1. Mg₀.₈₇₅Cd₀.₁₂₅S/ZnSe₀.₉₃₇₅S₀.₀₆₂₅ heterojunction (substrate: GaAs(001)): HSE06 + SOC conduction band offset Ec(ZnS₀.₀₆₂₅Se₀.₉₃₇₅) − Ec(Cd₀.₁₂₅Mg₀.₈₇₅S) -0.316 eV, valence band offset Ev(Cd₀.₁₂₅Mg₀.₈₇₅S) − Ev(ZnS₀.₀₆₂₅Se₀.₉₃₇₅) -1.394 eV, calculated energy gap of Mg0.875Cd0.125S 4.050 eV, calculated energy gap of ZnSe0.9375S0.0625 2.340 eV
2. Al₀.₃₇₅Ga₀.₆₂₅As₀.₉₃₇₅P₀.₀₆₂₅/AlAs heterojunction (substrate: GaAs(110)): HSE06 + SOC conduction band offset Ec(AlAs) − Ec(Al₀.₃₇₅Ga₀.₆₂₅As₀.₉₃₇₅P₀.₀₆₂₅) -0.224 eV, valence band offset Ev(Al₀.₃₇₅Ga₀.₆₂₅As₀.₉₃₇₅P₀.₀₆₂₅) − Ev(AlAs) 0.338 eV, calculated energy gap of Al₀.₃₇₅Ga₀.₆₂₅As₀.₉₃₇₅P₀.₀₆₂₅ 1.855 eV, calculated energy gap of AlAs 1.969 eV
3. AlAs0.8125P0.1875/GaAs on AlAs0.5625P0.4375(001): HSE06 + SOC conduction band offset Ec(GaAs) − Ec(AlAs₀.₈₁₂₅P₀.₁₈₇₅) 0.163 eV, valence band offset Ev(AlAs₀.₈₁₂₅P₀.₁₈₇₅) − Ev(GaAs) -0.699 eV, calculated energy gap of AlAs₀.₈₁₂₅P₀.₁₈₇₅ 1.915 eV, calculated energy gap of GaAs 1.379 eV
4. Al₀.₅In₀.₅P/Ga₀.₀₆₂₅Al₀.₉₃₇₅As heterojunction (substrate: GaAs(001)): HSE06 + SOC conduction band offset Ec(Al₀.₉₃₇₅Ga₀.₀₆₂₅As) − Ec(In₀.₅Al₀.₅P) 0.025 eV, valence band offset Ev(In₀.₅Al₀.₅P) − Ev(Al₀.₉₃₇₅Ga₀.₀₆₂₅As) -0.257 eV, calculated energy gap of Al0.5In0.5P 2.199 eV, calculated energy gap of Ga0.0625Al0.9375As 1.968 eV
5. Hg₀.₃₇₅Cd₀.₀₆₂₅Mg₀.₅₆₂₅S/Hg₀.₀₆₂₅Cd₀.₉₃₇₅S₀.₇₅Se₀.₂₅ heterojunction (substrate: InP(001)): HSE06 + SOC conduction band offset Ec(Hg₀.₀₆₂₅Cd₀.₉₃₇₅S₀.₇₅Se₀.₂₅) − Ec(Hg₀.₃₇₅Cd₀.₀₆₂₅Mg₀.₅₆₂₅S) -0.252 eV, valence band offset Ev(Hg₀.₃₇₅Cd₀.₀₆₂₅Mg₀.₅₆₂₅S) − Ev(Hg₀.₀₆₂₅Cd₀.₉₃₇₅S₀.₇₅Se₀.₂₅) -0.249 eV, calculated energy gap of Hg₀.₃₇₅Cd₀.₀₆₂₅Mg₀.₅₆₂₅S 2.219 eV, calculated energy gap of Hg₀.₀₆₂₅Cd₀.₉₃₇₅S₀.₇₅Se₀.₂₅ 1.718 eV
6. In₀.₇₅Al₀.₂₅As₀.₁₂₅P₀.₈₇₅/AlAs heterojunction (substrate: GaAs(001)): HSE06 + SOC conduction band offset Ec(AlAs) − Ec(In₀.₇₅Al₀.₂₅As₀.₁₂₅P₀.₈₇₅) 0.009 eV, valence band offset Ev(In₀.₇₅Al₀.₂₅As₀.₁₂₅P₀.₈₇₅) − Ev(AlAs) 0.125 eV, calculated energy gap of In₀.₇₅Al₀.₂₅As₀.₁₂₅P₀.₈₇₅ 1.837 eV, calculated energy gap of AlAs 1.971 eV
7. In0.4375Al0.3125Ga0.25As0.4375P0.5625/In0.5Al0.125Ga0.375As0.25P0.75 on GaAs(001): HSE06 + SOC conduction band offset Ec(In₀.₅Al₀.₁₂₅Ga₀.₃₇₅As₀.₂₅P₀.₇₅) − Ec(In₀.₄₃₇₅Al₀.₃₁₂₅Ga₀.₂₅As₀.₄₃₇₅P₀.₅₆₂₅) -0.079 eV, valence band offset Ev(In₀.₄₃₇₅Al₀.₃₁₂₅Ga₀.₂₅As₀.₄₃₇₅P₀.₅₆₂₅) − Ev(In₀.₅Al₀.₁₂₅Ga₀.₃₇₅As₀.₂₅P₀.₇₅) -0.020 eV, calculated energy gap of In₀.₄₃₇₅Al₀.₃₁₂₅Ga₀.₂₅As₀.₄₃₇₅P₀.₅₆₂₅ 1.858 eV, calculated energy gap of In₀.₅Al₀.₁₂₅Ga₀.₃₇₅As₀.₂₅P₀.₇₅ 1.760 eV
8. BaTiO3/PbSnO3 on PbSnO3(001): a dielectric-dependent hybrid + SOC (remark: this method failed a lab check: barrier for electrons) conduction band offset Ec(PbSnO₃) − Ec(BaTiO₃) 0.205 eV
9. InP/In₀.₅₆₂₅Al₀.₄₃₇₅As₀.₅₆₂₅P₀.₄₃₇₅ heterojunction (substrate: InP(001)): HSE06 + SOC conduction band offset Ec(In₀.₅₆₂₅Al₀.₄₃₇₅As₀.₅₆₂₅P₀.₄₃₇₅) − Ec(InP) 0.322 eV, valence band offset Ev(InP) − Ev(In₀.₅₆₂₅Al₀.₄₃₇₅As₀.₅₆₂₅P₀.₄₃₇₅) -0.091 eV, calculated energy gap of InP 1.384 eV, calculated energy gap of In₀.₅₆₂₅Al₀.₄₃₇₅As₀.₅₆₂₅P₀.₄₃₇₅ 1.614 eV
10. In0.5625Ga0.4375P/In0.5Al0.5P on Al0.9375Ga0.0625As(001): HSE06 + SOC conduction band offset Ec(In₀.₅Al₀.₅P) − Ec(In₀.₅₆₂₅Ga₀.₄₃₇₅P) 0.052 eV, valence band offset Ev(In₀.₅₆₂₅Ga₀.₄₃₇₅P) − Ev(In₀.₅Al₀.₅P) 0.314 eV, calculated energy gap of In₀.₅₆₂₅Ga₀.₄₃₇₅P 1.828 eV, calculated energy gap of In₀.₅Al₀.₅P 2.194 eV
11. In0.6875Ga0.3125As0.8125P0.1875/InP on InP(001): HSE06 + SOC conduction band offset Ec(InP) − Ec(In₀.₆₈₇₅Ga₀.₃₁₂₅As₀.₈₁₂₅P₀.₁₈₇₅) 0.322 eV, valence band offset Ev(In₀.₆₈₇₅Ga₀.₃₁₂₅As₀.₈₁₂₅P₀.₁₈₇₅) − Ev(InP) 0.402 eV, calculated energy gap of In₀.₆₈₇₅Ga₀.₃₁₂₅As₀.₈₁₂₅P₀.₁₈₇₅ 0.660 eV, calculated energy gap of InP 1.384 eV
12. ZnSe0.5625Te0.4375/Zn0.1875Mg0.8125Se on InP(001): HSE06 + SOC conduction band offset Ec(Zn₀.₁₈₇₅Mg₀.₈₁₂₅Se) − Ec(ZnSe₀.₅₆₂₅Te₀.₄₃₇₅) 0.093 eV, valence band offset Ev(ZnSe₀.₅₆₂₅Te₀.₄₃₇₅) − Ev(Zn₀.₁₈₇₅Mg₀.₈₁₂₅Se) 1.242 eV, calculated energy gap of ZnSe₀.₅₆₂₅Te₀.₄₃₇₅ 1.885 eV, calculated energy gap of Zn₀.₁₈₇₅Mg₀.₈₁₂₅Se 3.220 eV